DFT results

With r2SCAN, we obtain for VSb(SeO3)4 (P2_1/c) a hole effective density of states (Nv) at 300 K of 5.1e+20 per cm³, an energy offset ΔE to the next same-spin valence band of 0.00 eV and an energy offset to the valence-band maximum of the other spin channel of 2.30 eV.
Calculations on RhSF (P21/c) with r2SCAN yield a C44 of 65.7 GPa, a C55 of 39.2 GPa, a C66 of 62.5 GPa, a C15 of 15.1 GPa, a C25 of 4.7 GPa and a C35 of 23.5 GPa.
With r2SCAN+rVV10, we obtain for RbCuTiTe2Se (P21/m) a number of electrons in occupied 4p states per Rb atom of 6.0, a centre of gravity of the occupied Rb 4p states with respect to the Fermi energy of -12.04 eV, a number of electrons in occupied 3d states per Cu atom of 9.8, a centre of gravity of the occupied Cu 3d states with respect to the Fermi energy of -2.89 eV, a number of electrons in occupied 3d states per Ti atom of 2.7 and a centre of gravity of the occupied Ti 3d states with respect to the Fermi energy of -2.82 eV.
With r2SCAN, we obtain for ZnSbF5 (P21/c) a number of electrons in occupied 2p states per F atom of 5.7 and an occupied F 2p band center relative to the valence band maximum of -3.75 eV.
Calculations on Pd8In2Bi (P4/mmm) with r2SCAN yield a Fermi-level DOS projected onto Pd 4d orbitals (per eV per Pd atom) of 0.17, a Fermi-level DOS projected onto In 5s orbitals (per eV per In atom) of 0.11, a Fermi-level DOS projected onto In 5p orbitals (per eV per In atom) of 0.13, a Fermi-level DOS projected onto Bi 6s orbitals (per eV per Bi atom) of 0.027 and a Fermi-level DOS projected onto Bi 6p orbitals (per eV per Bi atom) of 0.33.
With r2SCAN, we obtain for V2NiRh5 (I4/mmm) an average V Bader charge of 1.27 e, an average Ni Bader charge of -0.09 e and an average Rh Bader charge of -0.49 e.
Calculations on YNbRh2Bi2 (Pmn2_1) with r2SCAN yield a hull distance of 0.0 meV per atom, an atomisation energy per atom of 5.00 eV atom⁻¹, a ρ_calc of 9.98 g cm⁻³ and a spin-orbit-corrected formation energy per atom of -0.617 eV atom⁻¹.
Calculations on KCu4MgV3O13 (P21/m) with r2SCAN+U yield a net spin moment of 0.00 μ_B/atom.
Calculations on CuAuGa2Se4 (I-42m) with r2SCAN yield an enthalpy of formation of -0.46 eV atom⁻¹.
Calculations on Na3ScAl2Se6 (C2/m) with r2SCAN yield a magnitude of e²qQ/h at the Al site of 0.247 MHz and an Al NQR frequency ν_NQR (highest line) of 0.071 MHz.
Calculations on La2FeCuC (P4/mmm) with r2SCAN yield a density of states at the Fermi level of 0.58 per eV per atom.
With r2SCAN+rVV10, we obtain for Cs2NaCu2Cl6 (C2/m) a net spin moment of 0.09 μ_B/atom.
With HSE06, we obtain for RbCl4F (C2/c) a theoretical min. direct gap of 3.85 eV and a theoretical band-gap energy (incl. SOC) of 3.65 eV.
Calculations on Mg3In4Bi (C2/m) with r2SCAN yield a density of states at the Fermi energy including spin-orbit interaction of 0.42 per eV per atom.
Calculations on CoSbS3 (Pnma) with r2SCAN yield an atomic volume of 18.9 Å³ per atom.
Calculations on Li2CuW2O8 (P-1) with r2SCAN yield a mh* at 9° from [1−11] of 1.8 m₀, a mh* at 9° from [1−1−1] of 6.7 m₀ and a mh* at 5° from [110] of 18 m₀.